r2SCAN predicts that CuSn$_{4}$Y$_{2}$ [Amm2] has an interband imaginary permittivity ε″ at 0.5 eV of 67, an interband imaginary permittivity ε″ at 0.75 eV of 39, an interband imaginary permittivity ε″ at 1 eV of 37, an interband imaginary permittivity ε″ at 1.25 eV of 30, an interband imaginary permittivity ε″ at 1.5 eV of 27 and an interband imaginary permittivity ε″ at 2 eV of 23.
r2SCAN gives SrInAl [Ima2] an interband imaginary permittivity ε″ at 3 eV of 17 and an interband imaginary permittivity ε″ at 5 eV of 3.5.
r2SCAN predicts that YSe2 [P4/nmm] has an interband imaginary permittivity ε″ at 0.5 eV of 2.0, an interband imaginary permittivity ε″ at 0.75 eV of 0.66, an interband imaginary permittivity ε″ at 1 eV of 0.43, an interband imaginary permittivity ε″ at 1.25 eV of 0.59, an interband imaginary permittivity ε″ at 1.5 eV of 0.80 and an interband imaginary permittivity ε″ at 2 eV of 1.5.
r2SCAN gives NiRhSn$_{2}$ [P$\bar{3}$m1] an interband imaginary permittivity ε″ at 0.5 eV of 21, an interband imaginary permittivity ε″ at 0.75 eV of 23, an interband imaginary permittivity ε″ at 1 eV of 27, an interband imaginary permittivity ε″ at 1.25 eV of 22, an interband imaginary permittivity ε″ at 1.5 eV of 18 and an interband imaginary permittivity ε″ at 2 eV of 9.6.
r2SCAN predicts that Pd4Cu3Sn [P4/mmm] has an interband imaginary permittivity ε″ at 3 eV of 8.8 and an interband imaginary permittivity ε″ at 5 eV of 5.6.
r2SCAN gives Hf10Ga3Sb3 [P-62m] an interband imaginary permittivity ε″ at 3 eV of 12 and an interband imaginary permittivity ε″ at 5 eV of 9.9.
r2SCAN gives LaAgZn2Al [Imm2] an interband imaginary permittivity ε″ at 3 eV of 7.2 and an interband imaginary permittivity ε″ at 5 eV of 7.4.
r2SCAN gives Ca4AlP [P2/c] an interband imaginary permittivity ε″ at 0.5 eV of 6.4, an interband imaginary permittivity ε″ at 0.75 eV of 10, an interband imaginary permittivity ε″ at 1 eV of 18, an interband imaginary permittivity ε″ at 1.25 eV of 20, an interband imaginary permittivity ε″ at 1.5 eV of 16 and an interband imaginary permittivity ε″ at 2 eV of 7.7.
r2SCAN predicts that Hf3Cu2 [I4/mmm] has an interband imaginary permittivity ε″ at 0.5 eV of 80, an interband imaginary permittivity ε″ at 0.75 eV of 68, an interband imaginary permittivity ε″ at 1 eV of 31, an interband imaginary permittivity ε″ at 1.25 eV of 14, an interband imaginary permittivity ε″ at 1.5 eV of 13 and an interband imaginary permittivity ε″ at 2 eV of 26.
r2SCAN gives C$_{4}$Hf$_{4}$Zr [I4/m] an interband imaginary permittivity ε″ at 3 eV of 10 and an interband imaginary permittivity ε″ at 5 eV of 7.6.
r2SCAN predicts that Y2Ni2In [Cmmm] has an interband imaginary permittivity ε″ at 0.5 eV of 61, an interband imaginary permittivity ε″ at 0.75 eV of 46, an interband imaginary permittivity ε″ at 1 eV of 26, an interband imaginary permittivity ε″ at 1.25 eV of 22, an interband imaginary permittivity ε″ at 1.5 eV of 22 and an interband imaginary permittivity ε″ at 2 eV of 15.
r2SCAN predicts that La$_{3}$NiPd$_{2}$ [P2$_{1}$/m] has an interband imaginary permittivity ε″ at 3 eV of 12 and an interband imaginary permittivity ε″ at 5 eV of 6.6.
r2SCAN gives CLa$_{6}$S$_{5}$ [C2/m] an interband imaginary permittivity ε″ at 0.5 eV of 33, an interband imaginary permittivity ε″ at 0.75 eV of 7.9, an interband imaginary permittivity ε″ at 1 eV of 2.8, an interband imaginary permittivity ε″ at 1.25 eV of 1.5, an interband imaginary permittivity ε″ at 1.5 eV of 1.1 and an interband imaginary permittivity ε″ at 2 eV of 2.8.
r2SCAN predicts that Ti3Rh3Ge2Si [P-62m] has an interband imaginary permittivity ε″ at 3 eV of 19 and an interband imaginary permittivity ε″ at 5 eV of 9.5.
r2SCAN gives Ag$_{2}$Ba$_{3}$Sn$_{4}$ [C2/m] an interband imaginary permittivity ε″ at 0.5 eV of 16, an interband imaginary permittivity ε″ at 0.75 eV of 19, an interband imaginary permittivity ε″ at 1 eV of 13, an interband imaginary permittivity ε″ at 1.25 eV of 13, an interband imaginary permittivity ε″ at 1.5 eV of 15 and an interband imaginary permittivity ε″ at 2 eV of 13.
r2SCAN predicts that Sr3Au2Zn9 [Immm] has an interband imaginary permittivity ε″ at 3 eV of 8.5 and an interband imaginary permittivity ε″ at 5 eV of 4.1.